At the transition-state theory on r2SCAN+rVV10 level, the reaction [C4H9S]* + Ru(EtCp)2 → EtCp* + [C4H9S]Ru(EtCp) (Ru(EtCp)2 = bis(ethylcyclopentadienyl)ruthenium) at a full inhibitor layer of butanethiol (bound by BuSH → C4H9S* + ½ H2; 6.5 per nm²) on pristine (110) surface of NiAl (surface cell area 0.92 nm², p = 10 Pa) (remark: not checked against measurements; a surface atom is drawn up, over an unknown barrier; an inhibitor lifts off the surface, over an unknown barrier; crowded by its periodic images; from a constrained structure, not a true saddle; the final products' energy is unknown; with estimated vibrations) shows a log10 of the net turnover frequency in s⁻¹ at 150 °C, neglecting competing reactions of -57.2, a log10 of the net turnover frequency in s⁻¹ at 250 °C, neglecting competing reactions of -46.4 and a log10 of the net turnover frequency in s⁻¹ at 350 °C, neglecting competing reactions of -39.0.
At the transition-state theory on r2SCAN+rVV10 level, the reaction [C6H6N]* + Ru(tmm)(CO)3 → [C6H6N]Ru(tmm)(CO)2* + CO (Ru(tmm)(CO)3 = tricarbonyl(trimethylenemethane)ruthenium) at a full inhibitor layer of aniline (bound by aniline → C6H6N* + H*; 2.7 per nm²), less one molecule per cell, on amorphous Al$_{2}$O$_{3}$ with no terminating surface groups (surface cell area 1.11 nm², p = 10 Pa) (remark: not checked against measurements; from a constrained structure, not a true saddle; one patch of a glass that a learned potential made; with estimated vibrations) shows a log10 of the net turnover frequency in s⁻¹ at 150 °C, neglecting competing reactions of -20.6, a log10 of the net turnover frequency in s⁻¹ at 250 °C, neglecting competing reactions of -16.5 and a log10 of the net turnover frequency in s⁻¹ at 350 °C, neglecting competing reactions of -13.8.
According to transition-state theory on optB88-vdW//r2SCAN+rVV10, the reaction O-H* + HfCl4 → O-HfCl3* + HCl at a full inhibitor layer of pyridine (bound by pyridine → C5H4N* + H*; 2.0 per nm²) on amorphous MoO$_{3}$ with 4.1 OH/nm² (model of the native oxide on Mo) (surface cell area 1.46 nm², p = 10 Pa) (remark: not checked against measurements; a structure isn't fully relaxed; from a constrained structure, not a true saddle; its electronic state is in doubt; one patch of a glass that a learned potential made; with estimated vibrations) has a log10 of the net turnover frequency in s⁻¹ at 150 °C, neglecting competing reactions of 4.0.
At the transition-state theory on rev-vdW-DF2//r2SCAN+rVV10 level, the reaction Ru(tmm)(CO)3 → Ru(tmm)(CO)2* + CO* (Ru(tmm)(CO)3 = tricarbonyl(trimethylenemethane)ruthenium) at a full inhibitor layer of (dimethylamino)trimethylsilane (bound by SiMe3(NMe2) → SiC3H9* + C2H6N*; 1.1 per nm²) on Ru(0001), with a quarter layer of O in hcp hollows (2×2) (1.76 nm² cell, gas at 10 Pa) (remark: not checked against measurements; a higher saddle may lie on the way; from a constrained structure, not a true saddle; the inhibitors move aside, over an unknown barrier; the product can fall back, so it assumes a further step that takes 1 s; with estimated vibrations) shows a log10 of the net turnover frequency in s⁻¹ at 150 °C, neglecting competing reactions of 0.5, a log10 of the net turnover frequency in s⁻¹ at 250 °C, neglecting competing reactions of -1.1 and a log10 of the net turnover frequency in s⁻¹ at 350 °C, neglecting competing reactions of -3.5.
According to transition-state theory on rev-vdW-DF2//r2SCAN+rVV10, the reaction Ru(tmm)(CO)3 → Ru(tmm)(CO)2* + CO* (Ru(tmm)(CO)3 = tricarbonyl(trimethylenemethane)ruthenium) at a full inhibitor layer of 1-hexene (bound by BuCHCH2 → C6H11* + ½ H2; 2.7 per nm²), less one molecule per cell, on bare Cu(111) (1.48 nm² cell, gas at 10 Pa) (remark: not checked against measurements; an unconfirmed saddle; the inhibitors move aside, over an unknown barrier; the product can fall back, so it assumes a further step that takes 1 s; with estimated vibrations) has a log10 of the net turnover frequency in s⁻¹ at 150 °C, neglecting competing reactions of -1.3, a log10 of the net turnover frequency in s⁻¹ at 250 °C, neglecting competing reactions of -3.0 and a log10 of the net turnover frequency in s⁻¹ at 350 °C, neglecting competing reactions of -4.6.
At the transition-state theory on r2SCAN+rVV10 level, the reaction Si-H* + Ru(PhEt)(Et-chd) → Si-Ru(Et-chd)(PhEt·H)* (Ru(PhEt)(Et-chd) = (1-ethyl-1,4-cyclohexadiene)(ethylbenzene)ruthenium) on α-cristobalite SiO$_{2}$(101) with a surface Si-H density of 4.9 nm⁻² (surface cell area 1.63 nm², p = 10 Pa) (remark: this method missed its lab check on sticking probabilities; a lower path may exist; the path runs on past a lower product; the product can fall back, so it assumes a further step that takes 1 s; with estimated vibrations) shows a log10 of the net turnover frequency in s⁻¹ at 150 °C, neglecting competing reactions of -20.1, a log10 of the net turnover frequency in s⁻¹ at 250 °C, neglecting competing reactions of -18.8, a log10 of the net turnover frequency in s⁻¹ at 350 °C, neglecting competing reactions of -18.0 and a log10 of the net turnover frequency in s⁻¹ at 450 °C, neglecting competing reactions of -17.3.
At the transition-state theory on rev-vdW-DF2//r2SCAN+rVV10 level, the reaction CoCp(CO)2 → Co(C5H5)(CO)* + CO (CoCp(CO)2 = dicarbonyl(cyclopentadienyl)cobalt) on amorphous HfO$_{2}$ with 6.7 OH/nm² (surface cell area 1.19 nm², p = 10 Pa) (remark: this method missed its lab check on sticking probabilities; a higher saddle may lie on the way; one patch of a glass that a learned potential made; other bonds change too; the saddle may be that of another motion) shows a log10 of the net turnover frequency in s⁻¹ at 150 °C, neglecting competing reactions of -12.1, a log10 of the net turnover frequency in s⁻¹ at 250 °C, neglecting competing reactions of -10.0, a log10 of the net turnover frequency in s⁻¹ at 350 °C, neglecting competing reactions of -8.5 and a log10 of the net turnover frequency in s⁻¹ at 450 °C, neglecting competing reactions of -7.4.
At the transition-state theory on r2SCAN+rVV10 level, the reaction MoF5* + H2 → MoHF4* + HF on Cu2O(100) with 5.6 bridging OH per nm² (a model of copper's native oxide), carrying the product of O-H* + MoF6 → O-MoF5* + HF (1.43 nm² cell, gas at 10 Pa) (remark: not checked against measurements; a lower path may exist; a spin crossing wasn't calculated; other bonds change too; the precursor's own reaction is doubtful; the saddle covers only part of the step) shows a log10 of the net turnover frequency in s⁻¹ at 150 °C, neglecting competing reactions of -13.8, a log10 of the net turnover frequency in s⁻¹ at 250 °C, neglecting competing reactions of -10.0, a log10 of the net turnover frequency in s⁻¹ at 350 °C, neglecting competing reactions of -7.4 and a log10 of the net turnover frequency in s⁻¹ at 450 °C, neglecting competing reactions of -5.6.
According to transition-state theory on HSE06-D3(BJ)//r2SCAN+rVV10, the reaction Ru(tmm)(CO)3 → Ru(tmm)(CO)2* + CO (Ru(tmm)(CO)3 = tricarbonyl(trimethylenemethane)ruthenium) at a full inhibitor layer of butanethiol (bound by BuSH + OH* → C4H9S* + H2O; 5.7 per nm²) on wurtzite CoO(0001) with 5.7 bridging OH per nm² (a model of native cobalt oxide) (surface cell area 1.40 nm², p = 10 Pa) (remark: not checked against measurements; a structure isn't fully relaxed; from a constrained structure, not a true saddle; the final products' energy is unknown; with estimated vibrations) has a log10 of the net turnover frequency in s⁻¹ at 150 °C, neglecting competing reactions of -103.6, a log10 of the net turnover frequency in s⁻¹ at 250 °C, neglecting competing reactions of -83.9 and a log10 of the net turnover frequency in s⁻¹ at 350 °C, neglecting competing reactions of -70.5.
According to transition-state theory on rev-vdW-DF2//r2SCAN+rVV10, the reaction CoCp2 → Co(C5H5)* + C5H5* (CoCp2 = bis(cyclopentadienyl)cobalt) on bare Mo(110) (1.12 nm² cell, gas at 10 Pa) (remark: this method missed its lab check on sticking probabilities; crowded by its periodic images; from a constrained structure, not a true saddle; the adsorbed molecule has a nearly broken bond; with estimated vibrations) has a log10 of the net turnover frequency in s⁻¹ at 150 °C, neglecting competing reactions of -2.8, a log10 of the net turnover frequency in s⁻¹ at 250 °C, neglecting competing reactions of 0.2, a log10 of the net turnover frequency in s⁻¹ at 350 °C, neglecting competing reactions of 2.3 and a log10 of the net turnover frequency in s⁻¹ at 450 °C, neglecting competing reactions of 3.5.
At the transition-state theory on r2SCAN+rVV10 level, the reaction MoO2Cl2 → MoO2Cl* + Cl* at a full inhibitor layer of octylphosphonic acid (bound by OctPO3H2 → PC8H18O3* + ½ H2; 5.0 per nm²) on bare TiN(100) (1.78 nm² cell, gas at 10 Pa) (remark: not checked against measurements; a higher saddle may lie on the way; no saddle was found; the product can fall back, so it assumes a further step that takes 1 s; the products lie above the transition state; with estimated vibrations) shows a log10 of the net turnover frequency in s⁻¹ at 250 °C, neglecting competing reactions of -14.4, a log10 of the net turnover frequency in s⁻¹ at 400 °C, neglecting competing reactions of -14.4 and a log10 of the net turnover frequency in s⁻¹ at 550 °C, neglecting competing reactions of -14.3.
According to transition-state theory on HSE06-D3(BJ)//r2SCAN+rVV10, the reaction MoO2Br* + H2 → MoHO2* + HBr on AlN(0001), with NH2 on three in four of the top Al atoms and NH3 on the rest, carrying the product of N-H* + MoO2Br2 → N-MoO2Br* + HBr (1.00 nm² cell, gas at 10 Pa) (remark: not checked against measurements; an unconfirmed saddle; the adsorbed by-product has given its proton to another atom; the polar slab has an unscreened field; the precursor's own reaction is doubtful; with estimated vibrations) has a log10 of the net turnover frequency in s⁻¹ at 150 °C, neglecting competing reactions of -12.7, a log10 of the net turnover frequency in s⁻¹ at 250 °C, neglecting competing reactions of -9.6, a log10 of the net turnover frequency in s⁻¹ at 350 °C, neglecting competing reactions of -7.4 and a log10 of the net turnover frequency in s⁻¹ at 450 °C, neglecting competing reactions of -5.8.
According to transition-state theory on r2SCAN+rVV10, the reaction Hf(NMe2)4 → Hf(NMe2)3* + NMe2* (Hf(NMe2)4 = tetrakis(dimethylamido)hafnium) at a full inhibitor layer of dichlorodimethylsilane (bound by SiMe2Cl2 → SiC2H6* + 2 Cl*; 2.0 per nm²) on bare W(110) (1.48 nm² cell, gas at 10 Pa) (remark: not checked against measurements; the inhibitors move aside, over an unknown barrier; the product can fall back, so it assumes a further step that takes 1 s; with estimated vibrations) has a log10 of the net turnover frequency in s⁻¹ at 150 °C, neglecting competing reactions of -6.9, a log10 of the net turnover frequency in s⁻¹ at 250 °C, neglecting competing reactions of -9.1 and a log10 of the net turnover frequency in s⁻¹ at 350 °C, neglecting competing reactions of -10.8.
According to transition-state theory on ωB97M-V//r2SCAN+rVV10, the reaction Ru(acac)(CO)2* + H2 → RuH(CO)2* + Hacac on hydroxylated monoclinic ZrO2(-111), with 4.5 bridging OH per nm², carrying the product of Ru(acac)2(CO)2 → Ru(acac)(CO)2* + acac* (surface cell area 1.33 nm², p = 10 Pa) (remark: not checked against measurements; a higher saddle may lie on the way; the precursor's own reaction is doubtful) has a log10 of the net turnover frequency in s⁻¹ at 150 °C, neglecting competing reactions of -13.8, a log10 of the net turnover frequency in s⁻¹ at 250 °C, neglecting competing reactions of -10.6, a log10 of the net turnover frequency in s⁻¹ at 350 °C, neglecting competing reactions of -8.5 and a log10 of the net turnover frequency in s⁻¹ at 450 °C, neglecting competing reactions of -6.9.
At the transition-state theory on ωB97M-V//r2SCAN+rVV10 level, the reaction N-H* + Mo(PhEt)2 → N-Mo(PhEt)(PhEt·H)* (Mo(PhEt)2 = bis(ethylbenzene)molybdenum) on a-Si$_{2}$N$_{2}$O (NH$_{2}$: 1.7 nm⁻², OH: 3.4 nm⁻², NH: 3.4 nm⁻²) (surface cell area 1.18 nm², p = 10 Pa) (remark: r2SCAN+rVV10 missed its lab check on sticking probabilities; a lower path may exist; crowded by its periodic images; its edge-sharing tetrahedra may be unusually reactive; one patch of a glass that a learned potential made; the product can fall back, so it assumes a further step that takes 1 s; the slab has a lower form; with estimated vibrations) shows a log10 of the net turnover frequency in s⁻¹ at 150 °C, neglecting competing reactions of -28.1, a log10 of the net turnover frequency in s⁻¹ at 250 °C, neglecting competing reactions of -25.6, a log10 of the net turnover frequency in s⁻¹ at 350 °C, neglecting competing reactions of -23.8 and a log10 of the net turnover frequency in s⁻¹ at 450 °C, neglecting competing reactions of -22.6.
At the transition-state theory on ωB97M-V//r2SCAN+rVV10 level, the reaction N-H* + HfCl4 → N-HfCl3* + HCl at a full inhibitor layer of phenol (bound by phenol → C6H5O* + H*; 1.7 per nm²), less one molecule per cell, on amorphous Si$_{3}$N$_{4}$ with 4.3 NH$_{2}$ and 4.3 NH per 100 Å² of surface (surface cell area 1.16 nm², p = 10 Pa) (remark: not checked against measurements; its edge-sharing tetrahedra may be unusually reactive; one patch of a glass that a learned potential made; the slab has a lower form; with estimated vibrations) shows a log10 of the net turnover frequency in s⁻¹ at 150 °C, neglecting competing reactions of 3.8, a log10 of the net turnover frequency in s⁻¹ at 250 °C, neglecting competing reactions of 4.1 and a log10 of the net turnover frequency in s⁻¹ at 350 °C, neglecting competing reactions of 4.1.
According to transition-state theory on rev-vdW-DF2//r2SCAN+rVV10, the reaction N-H* + Hf(NEtMe)4 → N-Hf(NEtMe)3* + HNEtMe (Hf(NEtMe)4 = tetrakis(ethylmethylamido)hafnium) on 2×1 reconstruction of Si(100) with one NH$_{2}$ and one H coadsorbed on each dimer and NH$_{2}$ at the same end of every dimer in a row (surface cell area 1.18 nm², p = 10 Pa) (remark: this method missed its lab check on sticking probabilities; crowded by its periodic images) has a log10 of the net turnover frequency in s⁻¹ at 150 °C, neglecting competing reactions of 1.4, a log10 of the net turnover frequency in s⁻¹ at 250 °C, neglecting competing reactions of 0.1, a log10 of the net turnover frequency in s⁻¹ at 350 °C, neglecting competing reactions of -0.7 and a log10 of the net turnover frequency in s⁻¹ at 450 °C, neglecting competing reactions of -1.3.
At the transition-state theory on r2SCAN+rVV10 level, the reaction HfCl4 → HfCl3* + Cl* at a full inhibitor layer of aniline (bound by aniline → aniline*; 1.3 per nm²) on clean Ir(111) (surface cell area 1.59 nm², p = 10 Pa) (remark: not checked against measurements; the product can fall back, so it assumes a further step that takes 1 s; with estimated vibrations) shows a log10 of the net turnover frequency in s⁻¹ at 150 °C, neglecting competing reactions of -1.0, a log10 of the net turnover frequency in s⁻¹ at 250 °C, neglecting competing reactions of -0.6 and a log10 of the net turnover frequency in s⁻¹ at 350 °C, neglecting competing reactions of -0.4.
At the transition-state theory on r2SCAN+rVV10 level, the reaction [C4H10O3P]* + Ru(tmm)(CO)3 → [C4H10O3P]Ru(tmm)(CO)2* + CO (Ru(tmm)(CO)3 = tricarbonyl(trimethylenemethane)ruthenium) at a full inhibitor layer of butylphosphonic acid (bound by BuPO3H2 + OH* → PC4H10O3* + H2O; 4.7 per nm²) on amorphous Ta$_{2}$O$_{5}$ with 4.7 OH/nm² (surface cell area 1.27 nm², p = 10 Pa) (remark: not checked against measurements; a higher saddle may lie on the way; from a constrained structure, not a true saddle; one patch of a glass that a learned potential made; the separated products may be too high; the slab has a lower form; with estimated vibrations) shows a log10 of the net turnover frequency in s⁻¹ at 150 °C, neglecting competing reactions of -28.5, a log10 of the net turnover frequency in s⁻¹ at 250 °C, neglecting competing reactions of -23.2 and a log10 of the net turnover frequency in s⁻¹ at 350 °C, neglecting competing reactions of -19.6.
At the transition-state theory on rev-vdW-DF2//r2SCAN+rVV10 level, the reaction [C2H5O]* + HfCl4 → Cl* + [C2H5O]HfCl3 at a full inhibitor layer of ethanol (bound by EtOH → C2H5O* + ½ H2; 5.4 per nm²) on clean Co(0001) (surface cell area 1.47 nm², p = 10 Pa) (remark: not checked against measurements; a lower path may exist; from a constrained structure, not a true saddle; the top may be a constrained point on the way into the layer; with estimated vibrations) shows a log10 of the net turnover frequency in s⁻¹ at 150 °C, neglecting competing reactions of -8.8, a log10 of the net turnover frequency in s⁻¹ at 250 °C, neglecting competing reactions of -7.2 and a log10 of the net turnover frequency in s⁻¹ at 350 °C, neglecting competing reactions of -6.1.